{"formula": "Q³ α-cristobalite SiO2(101) surface (4.9 SiOH nm⁻²)", "case": "band of the antisymmetric B-O stretch of OH bonded to B (one mode per cell) at the reacting site before the step B-O-H* + Hf(NMe2)4 → B-O-Hf(NMe2)3* + HNMe2 (earlier: BCl3 binds at O-H and loses Cl as HCl, then H2O replaces the grafted group's Cl with OH, releasing HCl (twice)), 1.6 nm² cell", "xc": "rev-vdW-DF2", "avg. bond length (stretching bonds) [Å]": 1.380}
{"formula": "Ru(0001) with a (2×2) O adlayer at quarter-monolayer coverage in hcp hollows", "case": "band of the C-C stretch of CH bonded to two C and Pt (mixed with the bend of CH bonded to two C and Pt; C-C stretch of CH3 bonded to C; the 3rd highest in wavenumber of 3 such; one mode per cell) at the reacting site after the step Pt(MeCp)Me3 → Pt(MeCp)Me2* + Me*, 1.0 nm² cell", "xc": "r2SCAN+rVV10", "remark": "the product may have lower forms", "avg. bond length (stretching bonds) [Å]": 1.423, "Cartesian force constant of the bonded pair projected onto the bond axis [eV/Å²]": 27.7, "fraction of the band's vibrational character from the assigned motion [%]": 39}
{"formula": "(0001)-oriented α-Al2O3 with a hydroxylated surface (15.3 bridging OH sites/nm²)", "case": "band of the C-C stretch of CH bonded to two C (mixed with the Si-C stretch of C bonded to two C and Si; bend of CH bonded to two C; the 3rd highest in wavenumber of 3 such; one mode per cell) at the reacting site after the step O-H* + SiPh(OMe)3 → O-SiPh(OMe)2* + MeOH, 1.4 nm² cell", "xc": "r2SCAN+rVV10", "remark": "the product may have lower forms", "avg. bond length (stretching bonds) [Å]": 1.399, "Cartesian force constant of the bonded pair projected onto the bond axis [eV/Å²]": 30.6, "fraction of the band's vibrational character from the assigned motion [%]": 35}
{"formula": "bare p(2x2) Si(100) slab with buckled Si–Si dimers", "case": "band of the N-C stretch of CH3 bonded to N (mixed with the C-C stretch of CH3 bonded to C; the lower in wavenumber of 2 such; 3 modes per cell) at the reacting site after the step Hf(NEtMe)4 → Hf(NEtMe)3* + NEtMe*, 1.2 nm² cell", "xc": "PBEsol", "remark": "the product may have lower forms", "avg. bond length (stretching bonds) [Å]": 1.458}
{"formula": "(0001)-oriented β-Si3N4 with 6.0 NH2 and 6.0 NH surface species per nm²", "case": "band of the antisymmetric N-H stretch of NH2 bonded to Hf (one mode per cell) at the reacting site before the step N-Hf(NH2)(NEtMe)2* + NH3 → N-Hf(NH2)2(NEtMe)* + HNEtMe (earlier: Hf(NEtMe)4 binds at N-H and loses NEtMe as HNEtMe, then NH3 replaces the grafted group's NEtMe with NH2, releasing HNEtMe), 1.5 nm² cell", "xc": "r2SCAN+rVV10", "avg. bond length (stretching bonds) [Å]": 1.014, "Cartesian force constant of the bonded pair projected onto the bond axis [eV/Å²]": 41.2}
{"formula": "bare molybdenum (110) substrate", "case": "band of the C-H stretch of CH3 bonded to Al and Mo (the higher in wavenumber of 2 such; one mode per cell) at the reacting site after the step AlHMe2 → AlMe2* + H*, 1.1 nm² cell", "xc": "rev-vdW-DF2", "remark": "the product may have lower forms", "avg. bond length (stretching bonds) [Å]": 1.104}
{"formula": "dimerized Ge(100)-(2×1) slab with one Ge–SH and one Ge–H bond per dimer (all Ge–SH on the same side of the row)", "case": "band of the S-H stretch of weakly hydrogen-bonded SH bonded to Ge (one mode per cell) at the reacting site after the step S-H* + MoO2Cl2 → S-MoO2Cl* + HCl, 1.3 nm² cell", "xc": "rev-vdW-DF2", "remark": "the product may have lower forms", "avg. bond length (stretching bonds) [Å]": 1.362}
{"formula": "amorphous HfO2 with 6.7 OH per nm²", "case": "band of the antisymmetric Hf-O stretch of OH bonded to two Hf (mixed with the bend of OH bonded to two Hf; the higher in wavenumber of 2 such; one mode per cell) at the reacting site before the step O-HfCl3* + H2O → O-HfCl2(OH)* + HCl (earlier: HfCl4 binds at O-H and loses Cl as HCl), 1.2 nm² cell", "xc": "r2SCAN+rVV10", "remark": "one small patch, and a learned potential made the glass", "avg. bond length (stretching bonds) [Å]": 2.086, "Cartesian force constant of the bonded pair projected onto the bond axis [eV/Å²]": 7.4}
{"formula": "amorphous InGaZnO4 with 6.9 OH per nm²", "case": "band of the O-H stretch of weakly hydrogen-bonded OH bonded to two Zn (one mode per cell) at the reacting site after the step O-H* + HfCl4 → O-HfCl3* + HCl, 1.2 nm² cell", "xc": "r2SCAN+rVV10", "remark": "one small patch, and a learned potential made the glass; the product may have lower forms", "avg. bond length (stretching bonds) [Å]": 0.966, "Cartesian force constant of the bonded pair projected onto the bond axis [eV/Å²]": 47.6, "H···Cl hydrogen bond distance [Å]": 2.45}
{"formula": "hydroxylated hexagonal La2O3(0001), with 10.0 OH per nm²", "case": "band of the antisymmetric La-O stretch of OH bonded to three La (mixed with the bend of OH bonded to three La; one mode per cell) at the reacting site before the step O-H* + SiMe3(NMe2) → O-SiMe3* + HNMe2, 1.2 nm² cell", "xc": "PBEsol", "remark": "one of several forms of this termination", "avg. bond length (stretching bonds) [Å]": 2.485}
{"formula": "AlN(10-10) with all Al on-top sites singly occupied by OH and all N on-top sites by H", "case": "band of the symmetric C-H stretch of CH3 bonded to Si (3 modes per cell) at the reacting site after the step O-H* + SiMe3(NMe2) → O-SiMe3* + HNMe2, 0.9 nm² cell", "xc": "rev-vdW-DF2", "remark": "the product may have lower forms", "avg. bond length (stretching bonds) [Å]": 1.104}